First-principles data

Crystal	Space group	System	Functional	Remark	Result
MgTiZnGa	Pmmm	-	LDA	-	density of states within about 0.2 eV of the Fermi level 0.440 states/eV per atom; mean Fermi velocity 4.417 10⁵ m/s
IrCuAl2	Cmme	under uniaxial strain of -2.4% in the [010] direction, other dimensions fixed	rMS-RPBEl	-	density of states within about 0.2 eV of the Fermi level 0.083 states/eV per atom
CaLaY2Te4	P2/m	-	rev-vdW-DF2	-	density of states within about 0.2 eV of the Fermi level 0.513 states/eV per atom
TiRh4Zn2Ge	P4/mmm	-2% isotropic strain within the (001) plane	LDA	-	density of states within about 0.2 eV of the Fermi level 0.248 states/eV per atom
RuO2	P42/mnm	+1% biaxial strain in the (110) plane, other dimensions held	AM05	-	density of states within about 0.2 eV of the Fermi level 0.618 states/eV per atom; energy relative to the unstrained cell 4.440 meV/atom; mean in-plane stress, positive in tension 7.314 GPa
MgMnZn2N	P4/mmm	with the lattice vectors of MgMnNi2N	LDA	-	density of states within about 0.2 eV of the Fermi level 0.593 states/eV per atom; spin polarisation near the Fermi level -10.35 %; largest spin moment on one atom 1.060 μB
Pd3InSn2	P-6m2	2 GPa	HSE06	-	density of states within about 0.2 eV of the Fermi level 0.296 states/eV per atom
In2ZnN	Cmcm	under uniaxial strain of +3% in the [100] direction, other dimensions fixed	r²SCAN	-	density of states within about 0.2 eV of the Fermi level 0.209 states/eV per atom; energy relative to the unstrained cell 6.548 meV/atom; uniaxial stress, positive in tension 4.250 GPa
WReTe4	Cmm2	-	rMS-RPBEl	-	density of states within about 0.2 eV of the Fermi level 0.358 states/eV per atom
W2Ru5Ni	Amm2	-	HSEsol	-	density of states within about 0.2 eV of the Fermi level 0.424 states/eV per atom
TiPt2Al	Fm-3m	-	LDA (VWN)	-	density of states within about 0.2 eV of the Fermi level 0.855 states/eV per atom; mean Fermi velocity 3.887 10⁵ m/s
TiPd	P4/mmm	-	LDA	-	density of states within about 0.2 eV of the Fermi level 1.371 states/eV per atom; mean Fermi velocity 3.468 10⁵ m/s
MnFe3	R-3m	-	LDA	-	density of states within about 0.2 eV of the Fermi level 1.262 states/eV per atom; mean Fermi velocity 2.700 10⁵ m/s; spin polarisation near the Fermi level 41.18 %; largest spin moment on one atom 1.947 μB
L12 Ni3Si	-	+1% isotropic strain within the (110) plane	AM05	-	density of states within about 0.2 eV of the Fermi level 0.568 states/eV per atom; mean Fermi velocity 1.476 10⁵ m/s; energy relative to the unstrained cell 3.028 meV/atom; mean in-plane stress, positive in tension 4.522 GPa
Ti5Al	Cmmm	+1.6% isotropic strain within the (001) plane	rSCAN	doubtful: the average over energy may be far from the value at the Fermi level itself, and can even change the other way	density of states within about 0.2 eV of the Fermi level 1.206 states/eV per atom
TaPCl	Cm	-	LDA	-	density of states within about 0.2 eV of the Fermi level 0.313 states/eV per atom